According to PET-OMAD-S+D3(BJ) (machine-learned potential), C7H10O5 (space group P2_1) (at 3 GPa) has a frequency of the lowest Γ-point optical mode (negative values denote imaginary frequencies) of 66.82 cm-1.
At the GGA-PBEsol level, ScYO3 (space group R-3) shows a frequency of the lowest Γ-point optical mode (negative values denote imaginary frequencies) of 131.8 cm-1, a ⟨ε_∞⟩ of 4.111, a static refractive index n(0) averaged over directions of 2.028 and a birefringence Δn (n_e − n_o) of -0.145.